formula, space group, theory, result
BrPZn2, R3m, PET-OMAD-S+D3(BJ) (machine-learned potential), isotropic shear modulus μ (Hill approximation) 17.75 GPa; Hill-averaged Young's modulus 46.90 GPa; c11 106.8 GPa; c12 52.44 GPa; c13 14.62 GPa; c33 54.80 GPa
NbMoN2, P-6m2, PET-MAD-S 1.6 (machine-learned potential), isotropic shear modulus μ (Hill approximation) 143.8 GPa; Hill-averaged Young's modulus 363.4 GPa; c11 445.5 GPa; c12 160.5 GPa; c13 131.8 GPa; c33 570.0 GPa
N3Ti2Zr, Immm, MACE-MPA-0 (machine-learned potential), isotropic shear modulus μ (Hill approximation) 124.6 GPa; Hill-averaged Young's modulus 320.1 GPa
TaNbMo2Al12, Pmmm, MACE-MPA-0 (machine-learned potential), isotropic shear modulus μ (Hill approximation) 100.6 GPa; Hill-averaged Young's modulus 249.2 GPa; isotropic Poisson ratio (VRH) 0.238
Hf2Ta2NbC5, R-3m, PET-OMAD-S (machine-learned potential), isotropic shear modulus μ (Hill approximation) 169.0 GPa; Hill-averaged Young's modulus 419.2 GPa; c11 483.5 GPa; c12 144.0 GPa; c13 181.2 GPa; c33 439.9 GPa
C2CaCdO6, P2_1/c, MACE-MPA-0 (machine-learned potential), "isotropic shear modulus μ (Hill approximation) 27.62 GPa; Hill-averaged Young's modulus 73.86 GPa; highest zone-center phonon frequency of the computed cell 1492 cm^-1; isotropic Poisson ratio (VRH) 0.337; speed of sound (longitudinal, polycrystalline) 5.608 km s⁻¹; isotropic aggregate V_S 2.781 km s⁻¹"
In5GaAl2P6Sb2, Fmm2, PET-OMat-S (machine-learned potential), isotropic shear modulus μ (Hill approximation) 29.83 GPa; Hill-averaged Young's modulus 76.37 GPa; highest zone-center phonon frequency of the computed cell 381.2 cm^-1; mixing energy relative to Ga3AlP3Sb and In3AlP3Sb in the Pmm2 structure 1.435 meV/atom; isotropic Poisson ratio (VRH) 0.280; H_V (empirical estimate) 4.504 GPa
ordered Zn0.75Cd0.25O, P-43m, GGA-PBE, "isotropic shear modulus μ (Hill approximation) 31.99 GPa; Hill-averaged Young's modulus 88.10 GPa; highest zone-center phonon frequency of the computed cell 493.2 cm^-1; mixing energy relative to CdO and ZnO in the F-43m structure 22.46 meV/atom; isotropic Poisson ratio (VRH) 0.377; speed of sound (longitudinal, polycrystalline) 5.293 km s⁻¹"
C2N2NbTa7, Pm, PET-OMat-S (machine-learned potential), "isotropic shear modulus μ (Hill approximation) 104.6 GPa; Hill-averaged Young's modulus 274.4 GPa; highest zone-center phonon frequency of the computed cell 656.7 cm^-1; mixing energy relative to Nb4CN and Ta4CN in the P21/m structure -6.735 meV/atom; isotropic Poisson ratio (VRH) 0.312; speed of sound (longitudinal, polycrystalline) 5.194 km s⁻¹"
AlCo2In3Ni2, I4mm, PET-OMat-S (machine-learned potential), "isotropic shear modulus μ (Hill approximation) 35.61 GPa; Hill-averaged Young's modulus 97.71 GPa; highest zone-center phonon frequency of the computed cell 255.8 cm^-1; mixing energy relative to CoNiIn2 and CoNiAl2 in the P4/mmm structure 46.82 meV/atom; isotropic Poisson ratio (VRH) 0.372; speed of sound (longitudinal, polycrystalline) 4.501 km s⁻¹"
FePd, R-3m, MEAM (force field), isotropic shear modulus μ (Hill approximation) 47.57 GPa; Hill-averaged Young's modulus 130.5 GPa; c11 292.7 GPa; c12 161.7 GPa; c13 114.7 GPa; c33 203.1 GPa
CdPb4S4Se, Cm, PET-MAD-S 1.6 (machine-learned potential), isotropic shear modulus μ (Hill approximation) 23.89 GPa; Hill-averaged Young's modulus 62.18 GPa
Cd4SeS3, P-43m, r²SCAN, "isotropic shear modulus μ (Hill approximation) 16.55 GPa; Hill-averaged Young's modulus 45.33 GPa; mixing energy relative to CdSe and CdS in the F-43m structure 4.455 meV/atom; isotropic Poisson ratio (VRH) 0.369; speed of sound (longitudinal, polycrystalline) 4.030 km s⁻¹; isotropic aggregate V_S 1.833 km s⁻¹"
Al3As2Sb, Cmc2_1, PET-MAD-S 1.6 (machine-learned potential), isotropic shear modulus μ (Hill approximation) 35.55 GPa; Hill-averaged Young's modulus 89.53 GPa; highest zone-center phonon frequency of the computed cell 353.0 cm^-1; mixing energy relative to AlSb and AlAs in the P63mc structure 20.24 meV/atom
CoFe2Ni2, I4/mmm, MACE-MPA-0 (machine-learned potential), isotropic shear modulus μ (Hill approximation) 52.30 GPa; Hill-averaged Young's modulus 141.5 GPa; c11 280.4 GPa; c12 54.96 GPa; c13 139.9 GPa; c33 211.5 GPa
TaNbSi, P3m1, MACE-MPA-0 (machine-learned potential), isotropic shear modulus μ (Hill approximation) 26.83 GPa; Hill-averaged Young's modulus 75.94 GPa; c11 171.0 GPa; c12 110.6 GPa; c13 156.2 GPa; c33 259.7 GPa